DFT results

When Mg30ZnTiO32 (space group P4/mmm) is calculated with r2SCAN+U shifted to the HSE06 gap, the long-wavelength index of refraction is 1.74, the electronic contribution to the dielectric constant is 3.01, the refractive index at 589 nm is 1.76, the optical anisotropy Δn in the long-wavelength limit is 0.003, the 589 nm birefringence is 0.005 and the photon energy at which the direct absorption coefficient reaches 1 μm⁻¹ is 5.83 eV.
When KFe(SO5)(SO4) (space group No. 11) is calculated with HSE06, the max. abs. magnetic moment per Fe atom (within atomic spheres) is 3.96 μ_B and the max. abs. magnetic moment per O atom (within atomic spheres) is 0.20 μ_B.
When Pt8Te (space group No. 139) is calculated with r2SCAN (remark: metallic, and in good metals electrons carry most of the heat), the Pugh's ductility index (B/G) is 5.12, the longitudinal elastic wave velocity (v_l) is 3.91 km s⁻¹, the S-wave velocity V_S is 1.54 km s⁻¹, the Debye sound velocity v_D is 1.74 km s⁻¹, the Debye temperature is 206 K and the glass limit of κ_lat is 0.61 W/m·K.
We ran r2SCAN+rVV10 on Li3La2NpSe6 (space group No. 12) and found that its valence-band separation E_v1 − E_v2 within the VBM spin channel is 0.00 eV.
We ran r2SCAN on Sr2Pd4ZnGa3 (space group P-4m2) and found that its average net Bader charge per Sr atom is 1.42 e, its average net Bader charge per Pd atom is -0.89 e, its average net Bader charge per Zn atom is 0.17 e and its average net Bader charge per Ga atom is 0.18 e.
When Ca2Pd2Zn3 (space group C2/m) is calculated with r2SCAN, the modulus of the palladium nuclear quadrupole coupling e²Qq/h is 169 MHz and the highest-frequency Pd NQR line is 48.0 MHz.
We ran r2SCAN+rVV10 on BaZrAs2 (space group No. 166) and found that its modulus of the zirconium nuclear quadrupole coupling e²Qq/h is 6.55 MHz, its highest-frequency Zr NQR line is 1.97 MHz, its EFG V_zz (As) is -1.20 ×10²¹ V/m², its As quadrupolar asymmetry parameter η_Q is 0.00, its modulus of the arsenic nuclear quadrupole coupling e²Qq/h is 9.06 MHz and its highest-frequency As NQR line is 4.53 MHz.
When 119Sn Mössbauer spectroscopy of BaCaSn6 (space group No. 187) is calculated with r2SCAN, the site-averaged isomer shift δ_IS (CaSnO3 or SnO2 reference) is 2.52 mm/s.